Computed values

With RPBE, we obtain for Ta2Nb3C2N3 in Amm2 (+1% biaxial strain in the (001) plane) a density of electronic states g(E) within roughly 0.2 eV on either side of the Fermi level of 0.507 states/eV per atom.
With PBEsol, we obtain for tetragonal RbKO in P4/nmm an a-axis lattice constant of 4.612 angstrom, a unit-cell edge length c of 6.643 angstrom, a crystallographic density D$_x$ of 3.304 g cm⁻³ and a mean NN distance of 2.556 angstrom.